When a surface Ti atom (bonded to H and 8 Si, and to C and Si of the adsorbate; level with the adsorbate-free surface's top heavy atom) beside reacted SiMe3(OMe) (split into C3H9Si (on Si and Ti) and CH3O (on Ti)) on clean (001) face of TiSi2 in the C54 structure (coverage 0.64 per nm²) is calculated with r2SCAN on r2SCAN+rVV10 geometries (remark: the thin slab distorts; the surface is metastable, as it has a lower form; other products may be lower), the Bader atomic charge q(Ti) in the electronic ground state is 1.27 e and the atoms-in-molecules (AIM) charge on Ti with the core vacancy present and its charge counted is 0.86 e.